Crystal  Space group  Case  Functional  Result
cubic copper (Cu)  Fm$\bar{3}$m, no. 225  atomic H_ads on the (111) face, surface: unreconstructed (557), step type: A, terrace width: 12.4 Å, step length per H: 7.6 Å, site: hcp hollow at step, coordination: 2 Cu (edge) + 1 Cu (terrace)  PBEsol  vertical distance above the unrelaxed step edge 0.91 Å; Δx from the unrelaxed step edge (+x towards the lower terrace) -0.70 Å; closest H-Cu contact 1.72 Å
Ru  P63/mmc  adsorbed atomic O on the (0001) surface, unreconstructed, with the A step (close-packed, with a square microfacet), on the vicinal (01-19) surface with terraces 10.5 Å wide on average, between A and B steps in turn, one O per 8.1 Å of step, with O at the step, in an fcc hollow, bonded to 1 Ru of the step's edge and 2 Ru of the terrace  PBEsol  vertical distance above the unrelaxed step edge 1.33 Å; Δx from the unrelaxed step edge (+x towards the lower terrace) -1.52 Å; closest O-Ru contact 2.01 Å
cubic molybdenum (Mo)  Im$\bar{3}$m, no. 229  atomic Cl_ads on the (110) face, unreconstructed, with the step along [1-11], on the vicinal (5 4 -1) surface with terraces 11.5 Å wide, one Cl per 8.1 Å of step, with Cl at the step, bonded to 2 Mo of the terrace and 1 Mo of the step's edge  PBEsol  vertical distance above the unrelaxed step edge 1.83 Å; Δx from the unrelaxed step edge (+x towards the lower terrace) -1.69 Å; closest Cl-Mo contact 2.48 Å
cubic nickel (Ni)  Fm$\bar{3}$m, no. 225  solute element Au at the (111)-oriented free surface, Au adsorbed against a close-packed step (type B, triangular microfacet), adatom spacing 7.3 Å along the step, unreconstructed vicinal (332) with 11.3 Å terraces  PBEsol  vertical distance above the unrelaxed step edge 0.10 Å; Δx from the unrelaxed step edge (+x towards the lower terrace) 2.16 Å; closest Au-Ni contact 2.55 Å